Crystal & Space group & System & Functional & Remark & Result \\
\hline
monoclinic hafnium(IV) oxide & - & N–Nb defect pair (N$_{i}$–Nb$_{Hf}$), charge +1, spin 1/2, about C1 symmetry, nucleus: O with 1 Nb at 1.98 Å and 2 Hf at 2.10 to 2.14 Å, 2.9 Å from the atom with the most spin & PBEsol on HSE06 geometries & this charge is never the stable one & isotropic ¹⁷O hyperfine coupling a -4.05 MHz; axial ¹⁷O hyperfine coupling b (A∥ = a + 2b) -3.53 MHz; net spin on the atom (in its Voronoi cell) 0.019 electrons \\
α-aluminum(III) oxide & - & La–Ga defect pair (La$_{Al}$–Ga$_{Al}$), charge +2, spin 1, about C1 symmetry, nucleus: O with 3 Al at 1.86 to 1.95 Å, 1 O at 2.11 Å and 1 La at 2.23 Å, 5.31 Å from the atom with the most spin & DD-PBE0 on HSE06 geometries & - & isotropic ¹⁷O hyperfine coupling a -38.5 MHz; axial ¹⁷O hyperfine coupling b (A∥ = a + 2b) -28.3 MHz; quadrupole coupling eQVzz/h of ¹⁷O -4.92 MHz; net spin on the atom (in its Voronoi cell) 0.328 electrons \\
β-gallium sesquioxide & - & Cd replacing Ga (Cd$_{Ga}$), charge +1, spin 1, on the Ga site with 6 O at a mean 2.00 Å, about Cs symmetry, nucleus: O with 3 Ga at 1.88 to 2.04 Å and 1 Cd at 2.20 Å, 2.78 Å from the atom with the most spin, mean of 2 alike & DD-PBE0 on HSE06 geometries & - & isotropic ¹⁷O hyperfine coupling a -9.12 MHz; axial ¹⁷O hyperfine coupling b (A∥ = a + 2b) -8.63 MHz; quadrupole coupling eQVzz/h of ¹⁷O -2.14 MHz; net spin on the atom (in its Voronoi cell) 0.098 electrons \\
cubic yttrium sesquioxide & Ia$\bar{3}$ & N–Ca defect pair (N$_{O}$–Ca$_{Y}$), charge +2, spin 1, on the Y site with 6 O at a mean 2.28 Å, about C1 symmetry, nucleus: O with 4 Y at 2.28 to 2.31 Å, 2.89 Å from the atom with the most spin & r2SCAN on HSE06 geometries & in a test radical the isotropic part was over 25% off the all-electron value & isotropic ¹⁷O hyperfine coupling a -3.31 MHz; axial ¹⁷O hyperfine coupling b (A∥ = a + 2b) -2.71 MHz \\
ordered Hf$_{0.5}$Zr$_{0.5}$O$_2$ & Pc & F–C defect pair (F$_{O}$–C$_{O}$), polar orthorhombic phase, Hf and Zr in alternate (001) planes, charge 0, spin 1/2, on the O site with 1 Hf and 2 Zr at a mean 2.11 Å and the O site with 2 Hf and 2 Zr at a mean 2.19 Å, about C1 symmetry, nucleus: O with 2 Zr at 2.00 to 2.19 Å and 1 Hf at 2.16 Å, 2.81 Å from the atom with the most spin & DD-PBE0 on HSE06 geometries & this charge is never the stable one & isotropic ¹⁷O hyperfine coupling a -7.93 MHz; axial ¹⁷O hyperfine coupling b (A∥ = a + 2b) -3.08 MHz; quadrupole coupling eQVzz/h of ¹⁷O 1.52 MHz; net spin on the atom (in its Voronoi cell) 0.019 electrons \\
anatase titanium(IV) oxide & I4$_1$/amd & Ni replacing Ti (Ni$_{Ti}$), charge +1, spin 1/2, about Cs symmetry, nucleus: O with 1 Ni at 1.88 Å and 2 Ti at 1.96 to 1.99 Å, 2.6 Å from the atom with the most spin, mean of 2 alike & HSE & a lower, rearranged state exists & isotropic ¹⁷O hyperfine coupling a -8.51 MHz; axial ¹⁷O hyperfine coupling b (A∥ = a + 2b) -6.18 MHz; quadrupole coupling eQVzz/h of ¹⁷O -7.03 MHz; field-gradient asymmetry η 0.17; net spin on the atom (in its Voronoi cell) 0.030 electrons; net s spin on the atom (in its PAW sphere) 0.001 electrons \\
monoclinic ZrO2 & P21/c & F on O's site next to interstitial F, charge +1, spin 1/2, on the O site with 3 Zr at a mean 2.09 Å, about C1 symmetry, nucleus: O with 3 Zr at 2.06 to 2.16 Å, 2.45 Å from the atom with the most spin & DD-PBE0 on HSE06 geometries & - & isotropic ¹⁷O hyperfine coupling a -20.6 MHz; axial ¹⁷O hyperfine coupling b (A∥ = a + 2b) -17.6 MHz; quadrupole coupling eQVzz/h of ¹⁷O -1.37 MHz; net spin on the atom (in its Voronoi cell) 0.103 electrons \\
A-lanthanum sesquioxide & - & Si–Ge defect pair (Si$_{La}$–Ge$_{La}$), charge -1, spin 1/2, about C1 symmetry, nucleus: O with 1 Ge at 1.95 Å and 3 La at 2.40 to 2.43 Å, 1.95 Å from the atom with the most spin & r2SCAN on HSE06 geometries & this charge is never the stable one; in a test radical the isotropic part was over 25% off the all-electron value & isotropic ¹⁷O hyperfine coupling a -9.39 MHz; axial ¹⁷O hyperfine coupling b (A∥ = a + 2b) -8.06 MHz \\
B1 magnesium monoxide & - & Re replacing Mg (Re$_{Mg}$), charge +2, spin 3/2, about Oh symmetry, nucleus: O with 1 Re at 2.04 Å and 5 Mg at 2.15 to 2.22 Å, 2.04 Å from the atom with the most spin, mean of 6 alike & DD-PBE0 on HSE06 geometries & - & isotropic ¹⁷O hyperfine coupling a -2.32 MHz; axial ¹⁷O hyperfine coupling b (A∥ = a + 2b) 3.27 MHz; quadrupole coupling eQVzz/h of ¹⁷O -3.16 MHz; net spin on the atom (in its Voronoi cell) 0.113 electrons \\